Computed values

CuTlO2 in P63/mmc by DFT-LDA (remark: doubtful) → D(E) averaged from about 0.2 eV below to about 0.2 eV above EF 0.274 states/eV per atom
Ag2Cl3 in R-3c by GGA-PBEsol → D(E) averaged from about 0.2 eV below to about 0.2 eV above EF 1.111 states/eV per atom
CdCuO2 in P4/mmm by r²SCAN → D(E) averaged from about 0.2 eV below to about 0.2 eV above EF 0.180 states/eV per atom, average Fermi velocity 6.498 10⁵ m/s
gamma-VH2 in Fm-3m by r²SCAN → D(E) averaged from about 0.2 eV below to about 0.2 eV above EF 0.458 states/eV per atom, average Fermi velocity 3.553 10⁵ m/s
SrMnSi2 in I4/mmm, external pressure of 4 GPa by LAK → D(E) averaged from about 0.2 eV below to about 0.2 eV above EF 0.570 states/eV per atom, spin polarization P close to the Fermi level -18.36 %, maximum atom-resolved spin moment 2.660 Bohr magnetons
Ni2Ge in P63/mmc, external pressure of 10 GPa by DFT-LDA → D(E) averaged from about 0.2 eV below to about 0.2 eV above EF 0.599 states/eV per atom
NaCd in Pmmn, +1.2% uniaxial strain along [100] by r²SCAN → D(E) averaged from about 0.2 eV below to about 0.2 eV above EF 0.375 states/eV per atom
RbSn2PCl6 in P4/mmm, (100)-plane biaxial strain: -2.4% by GGA-PBE → D(E) averaged from about 0.2 eV below to about 0.2 eV above EF 1.395 states/eV per atom